- Li3AuSe2 (lithium gold selenide) (Ibam): DFT-r2SCAN electric field gradient Vzz at Se 21.9 ×10²¹ V/m², asymmetry parameter of the electric field gradient at Se 0.01
- orthorhombic Fe3B (Pnma): DFT-r2SCAN ρλ product along the least favorable axis 15.7 ×10⁻¹⁶ Ω m², spin polarization P of the electric current 69 %
- Sc6Si2Se3S (C2/m): DFT-r2SCAN compression modulus 86 GPa
- Li4BaN2 (I41/amd): r²SCAN with spin–orbit coupling spin-orbit-induced spin splitting in the valence band 0.00 meV, VB spin-splitting coefficient α 0.00 eV Å, conduction-band spin splitting Δc 0.00 meV, conduction band spin splitting parameter αc 0.00 eV Å
- BaAu4Si2 (barium gold silicide) (Cmmm): DFT-r2SCAN DOS at the Fermi level (SOC included) 0.37 per eV per atom
- Ce2Pd21Si6 (Fm-3m): DFT-r2SCAN density of states at the Fermi energy 0.56 per eV per atom
- intermetallic Ca3Ag2In (Cmmm): DFT-r2SCAN abs. cross section per particle volume (small sphere in water, 400–700 nm) 36 μm²/μm³, abs. cross section per particle volume (small sphere in water, 700–1350 nm) 5.8 μm²/μm³
- intermetallic CaFe2Al (Pmma): DFT-r2SCAN bare plasma frequency ωpl 3.85 eV, √⟨v_F²⟩ 4.22 ×10⁵ m/s, resistivity–mean free path product (ρλ) 17.4 ×10⁻¹⁶ Ω m², smallest principal plasma frequency 3.37 eV, max. plasma freq. 4.16 eV, product of resistivity and electron mean free path along the most favourable axis 13.6 ×10⁻¹⁶ Ω m²
- LaEu2SnN (lanthanum europium tin nitride) (P4/mmm): r²SCAN+rVV10 ρλ product along the least favorable axis 122 ×10⁻¹⁶ Ω m², spin polarization P of the electric current 7 %
- Na3MnRh3O8 (sodium manganese rhodium oxide) (R-3m): DFT-HSE06 calculated band gap 2.47 eV
- Fe2CrO5 (C2/c): r²SCAN+U electron effective mass 24.00 m_e
- Nd3Pt7Sb4 (C2/m): DFT-r2SCAN 5d-projected electron count per Nd site in the occupied bands 2.2, occupied Nd 5d band centre relative to EF -3.05 eV, 5d-projected electron count per Pt site in the occupied bands 9.0, occupied Pt 5d band centre relative to EF -3.44 eV, 5s-projected electron count per Sb site in the occupied bands 1.6, occupied Sb 5s band centre relative to EF -10.19 eV
- Li2InAsS4 (Imma): DFT-r2SCAN a-axis hole effective mass 0.47 m_e, hole effective mass along the c axis 0.82 m_e, effective hole mass parallel to b 0.88 m_e
- YAu3F12 (R-3c): DFT-HSE06 calculated band gap 4.30 eV
- LiScZrS4 (lithium scandium zirconium sulfide) (Imma): DFT-r2SCAN electron mass parallel to the a-axis 0.34 m_e, electron effective mass me* along the b direction 0.61 m_e, me* along c 0.87 m_e
- Cs4RbPu3O12 (cesium rubidium plutonium oxide) (I4/mmm): DFT-r2SCAN density-of-states mass of conduction electrons 1.4 m_e, NC (300 K) 4.3e+19 per cm³, splitting between the lowest CB and the next like-spin CB 0.29 eV, absolute energy difference between the majority- and minority-spin conduction band edges 0.52 eV, effective mass of holes 4.5 m_e, m*_DOS,h 3.8 m_e